Computed values

We ran PET-OMat-S (machine-learned potential) on SrPtH4 [Immm] and found that its lowest optical phonon at the zone centre (negative if imaginary) is 76.14 cm⁻¹.

We ran MACE-MPA-0 (machine-learned potential) on La₂Al₄Si₄ON [P4/mmm, #123] (remark: doubtful: it relaxed to a cell whose proportions differ from the given one's by over 8%) and found that its lowest optical phonon at the zone centre (negative if imaginary) is -56.39 cm⁻¹.

When C10H6I6N2O2 [P-1] is calculated with rVV10, the lowest optical phonon at the zone centre (negative if imaginary) is 24.34 cm⁻¹.

When ordered Mg₀.₆Hg₀.₄S [I4̄m2, #119] is calculated with PBEsol, the lowest optical phonon at the zone centre (negative if imaginary) is 22.50 cm⁻¹.

When IrFeZn₆ [Pmm2, #25] is calculated with PBEsol (remark: not the ground state), the lowest optical phonon at the zone centre (negative if imaginary) is 70.48 cm⁻¹.

When PbZnOTe [P6₃mc, #186] is calculated with MACE-MPA-0 (machine-learned potential), the lowest optical phonon at the zone centre (negative if imaginary) is 21.49 cm⁻¹.

We ran PET-MAD-S 1.6 (machine-learned potential) on LiYPo₂ [R3̄m, #166] and found that its lowest optical phonon at the zone centre (negative if imaginary) is 67.45 cm⁻¹.

We ran EAM (force field) on Ti₂Mo₅ [C2/m, #12] and found that its lowest optical phonon at the zone centre (negative if imaginary) is 136.1 cm⁻¹.

When Co₆IrGe₄ [P3m1, #156] is calculated with PBEsol, the lowest optical phonon at the zone centre (negative if imaginary) is 49.89 cm⁻¹.

We ran PET-OMat-S (machine-learned potential) on Ga₂AlAs₃ [I4̄m2, #119] (-1.2% equibiaxial strain in (001)) and found that its lowest optical phonon at the zone centre (negative if imaginary) is 71.30 cm⁻¹.

When TiVNi₈ [Pmmm, #47] is calculated with SevenNet-l3i5 (machine-learned potential), the lowest optical phonon at the zone centre (negative if imaginary) is 46.98 cm⁻¹.

When In₄Ga₃P₃As₄ [R3m, #160] is calculated with PET-OMat-S (machine-learned potential), the lowest optical phonon at the zone centre (negative if imaginary) is 28.43 cm⁻¹.

We ran PET-OMAD-S (machine-learned potential) on Na2InBS4 [I-4] and found that its lowest optical phonon at the zone centre (negative if imaginary) is 79.95 cm⁻¹.

We ran LDA on Na₃ClBr₂ [P3̄m1, #164] and found that its lowest optical phonon at the zone centre (negative if imaginary) is 68.36 cm⁻¹.

When Ca₂NiGe₂ [C2/m, #12] is calculated with MACE-MPA-0 (machine-learned potential), the lowest optical phonon at the zone centre (negative if imaginary) is 71.64 cm⁻¹.

When LaRuAl [C2/m] is calculated with MACE-MPA-0 (machine-learned potential), the lowest optical phonon at the zone centre (negative if imaginary) is 70.45 cm⁻¹.

When Zr3MoCN3 [P4/mmm] is calculated with PBEsol, the lowest optical phonon at the zone centre (negative if imaginary) is 50.71 cm⁻¹.

We ran MACE-MPA-0 (machine-learned potential) on Sc₃Se₂S₂ [C2/m, #12] and found that its lowest optical phonon at the zone centre (negative if imaginary) is 104.2 cm⁻¹.

When TlCaSbBr₆ [P312, #149] is calculated with PET-OMAD-S (machine-learned potential), the lowest optical phonon at the zone centre (negative if imaginary) is 18.78 cm⁻¹.

When NiAg₅ [Cmmm, #65] is calculated with PET-OMat-S (machine-learned potential), the lowest optical phonon at the zone centre (negative if imaginary) is 91.50 cm⁻¹.

We ran PBEsol on PbHg3STe3 [Pmm2] and found that its lowest optical phonon at the zone centre (negative if imaginary) is 12.30 cm⁻¹.

We ran HSE06 on alpha-magnesium pyrovanadate (-1% axial strain in the [010] direction) and found that its lowest optical phonon at the zone centre (negative if imaginary) is 119.3 cm⁻¹.

We ran PET-OMat-S+D3(BJ) (machine-learned potential) on C26H10N4 [P-1] (at 6 GPa) and found that its lowest optical phonon at the zone centre (negative if imaginary) is 69.03 cm⁻¹.

We ran MACE-MPA-0 (machine-learned potential) on SrNi₃B [Imma, #74] and found that its lowest optical phonon at the zone centre (negative if imaginary) is 94.79 cm⁻¹.

We ran PBEsol on Rb₂TeCl₄Br₂ [I4/mmm, #139] and found that its lowest optical phonon at the zone centre (negative if imaginary) is -30.40 cm⁻¹, its mean electronic relative permittivity is 3.697, its long-wavelength refractive index (mean over directions) is 1.923 and its birefringence (extraordinary less ordinary index) is 0.118.

When Hf₂AuAl [I4/mmm, #139] is calculated with PBEsol, the lowest optical phonon at the zone centre (negative if imaginary) is 83.44 cm⁻¹.

When Sr₂IrPt₃In₄ [P4̄m2, #115] is calculated with PET-OMAD-S (machine-learned potential), the lowest optical phonon at the zone centre (negative if imaginary) is 20.61 cm⁻¹.

We ran SevenNet-0 (machine-learned potential) on NbNi₄ [I4/m, #87] and found that its lowest optical phonon at the zone centre (negative if imaginary) is 151.1 cm⁻¹.

We ran PET-OMAD-S+D3(BJ) (machine-learned potential) on GaAlSe2 [P-6m2] and found that its lowest optical phonon at the zone centre (negative if imaginary) is 26.97 cm⁻¹.

We ran PBEsol on Sc₂TaMn₂ [Cmmm, #65] and found that its lowest optical phonon at the zone centre (negative if imaginary) is 31.67 cm⁻¹.

When Al₄Ni₃Ag [P4̄m2, #115] is calculated with EAM (force field), the lowest optical phonon at the zone centre (negative if imaginary) is 107.0 cm⁻¹.

We ran HSE06+D3(BJ) on C₁₆H₁₂N₂O₈PtS₄ [P1̄, #2] (external pressure of 4 GPa) (remark: doubtful: the cell isn't fully relaxed) and found that its lowest optical phonon at the zone centre (negative if imaginary) is 71.85 cm⁻¹.